DFT results

r2SCAN predicts that Hf2Pt (I4/mmm) has a permittivity at 633 nm (ε1) of 0.38 and a permittivity at 633 nm (ε2) of 27.

r2SCAN gives ordered Ba1.5Ca0.5SbO3 (P-3m1, no. 164) a permittivity at 633 nm (ε1) of 0.39 and a permittivity at 633 nm (ε2) of 4.0.

r2SCAN gives La2Rh4Sb3 (Cmce, no. 64) a permittivity at 633 nm (ε1) of 2.6 and a permittivity at 633 nm (ε2) of 18.

r2SCAN predicts that CrNi2Ir (I-4m2, no. 119) has a permittivity at 633 nm (ε1) of -7.6 and a permittivity at 633 nm (ε2) of 31.

r2SCAN predicts that Ta2GeC (P6_3/mmc, no. 194) has a permittivity at 633 nm (ε1) of -1.7 and a permittivity at 633 nm (ε2) of 22.

r2SCAN gives Pd6Ge2Si (P-62m) a permittivity at 633 nm (ε1) of 6.8 and a permittivity at 633 nm (ε2) of 21.

r2SCAN predicts that Zr2Ni3Pt3 (Pmmm, no. 47) has a permittivity at 633 nm (ε1) of 17 and a permittivity at 633 nm (ε2) of 40.

r2SCAN predicts that LaHfCu (P4/nmm) has a permittivity at 633 nm (ε1) of -7.1 and a permittivity at 633 nm (ε2) of 19.

r2SCAN gives Co2VSi (P4/mmm, no. 123) a permittivity at 633 nm (ε1) of 11 and a permittivity at 633 nm (ε2) of 23.

r2SCAN+rVV10 predicts that C6HN2OS4 (Fdd2) has a permittivity at 633 nm (ε1) of 1.4 and a permittivity at 633 nm (ε2) of 8.6.

r2SCAN predicts that La2In5Sn (Pbam) has a permittivity at 633 nm (ε1) of -18 and a permittivity at 633 nm (ε2) of 22.

r2SCAN gives Hf2Ni2P3 (C2/m, no. 12) a permittivity at 633 nm (ε1) of 2.6 and a permittivity at 633 nm (ε2) of 16.

r2SCAN gives CoMn3N4 (I-42m, no. 121) a permittivity at 633 nm (ε1) of 2.9 and a permittivity at 633 nm (ε2) of 13.

r2SCAN gives Sr2Cu3Ga (Fmmm, no. 69) a permittivity at 633 nm (ε1) of -11 and a permittivity at 633 nm (ε2) of 8.3.

r2SCAN predicts that La2Pt3SnSi4 (P-4m2, no. 115) has a permittivity at 633 nm (ε1) of 4.2 and a permittivity at 633 nm (ε2) of 17.

r2SCAN predicts that La2Ni2Sn3 (Cmcm, no. 63) has a permittivity at 633 nm (ε1) of 2.8 and a permittivity at 633 nm (ε2) of 18.

r2SCAN predicts that ordered Mg1.5Zn1.5Ag (Pmmm, no. 47) has a permittivity at 633 nm (ε1) of -27 and a permittivity at 633 nm (ε2) of 25.

r2SCAN+rVV10 predicts that AgTeSe3 (C2/m, no. 12) has a permittivity at 633 nm (ε1) of 18 and a permittivity at 633 nm (ε2) of 31.

r2SCAN gives VRuIrGa (F-43m, no. 216) a permittivity at 633 nm (ε1) of 23 and a permittivity at 633 nm (ε2) of 31.

r2SCAN predicts that MoPd4Pt (P2/m, no. 10) has a permittivity at 633 nm (ε1) of -17 and a permittivity at 633 nm (ε2) of 35.

r2SCAN gives NiAsTe (P2_1/c, no. 14) a permittivity at 633 nm (ε1) of 4.7 and a permittivity at 633 nm (ε2) of 26.

r2SCAN predicts that Mo2Rh3Pt3 (Pm, no. 6) has a permittivity at 633 nm (ε1) of 9.0 and a permittivity at 633 nm (ε2) of 45.

r2SCAN gives Cr3Ni5 (Cmmm, no. 65) a permittivity at 633 nm (ε1) of 7.3 and a permittivity at 633 nm (ε2) of 29.

r2SCAN gives Ba2Pd6InSb (R-3m, no. 166) a permittivity at 633 nm (ε1) of 1.0 and a permittivity at 633 nm (ε2) of 16.

r2SCAN predicts that SrNiPtAl5 (Imm2, no. 44) has a permittivity at 633 nm (ε1) of -2.3 and a permittivity at 633 nm (ε2) of 18.

r2SCAN gives BaIrO3 (P63/mmc) a permittivity at 633 nm (ε1) of 3.4 and a permittivity at 633 nm (ε2) of 0.18.

r2SCAN predicts that ScZr2Ni (Cmcm, no. 63) has a permittivity at 633 nm (ε1) of -3.2 and a permittivity at 633 nm (ε2) of 25.

r2SCAN gives Y3MgAgAu2Ga2 (Amm2) a permittivity at 633 nm (ε1) of -4.5 and a permittivity at 633 nm (ε2) of 19.

r2SCAN gives Tl2Ba2AgO6 (C2/m) a permittivity at 633 nm (ε1) of 4.6 and a permittivity at 633 nm (ε2) of 0.57.

r2SCAN predicts that Sc2C (P6_3/mmc, no. 194) has a permittivity at 633 nm (ε1) of 7.7 and a permittivity at 633 nm (ε2) of 11.

r2SCAN gives Ca2Pt2Ga (Immm, no. 71) a permittivity at 633 nm (ε1) of -0.40 and a permittivity at 633 nm (ε2) of 7.3.

r2SCAN predicts that BaZn2In2 (I4/mmm, no. 139) has a permittivity at 633 nm (ε1) of -1.8 and a permittivity at 633 nm (ε2) of 22.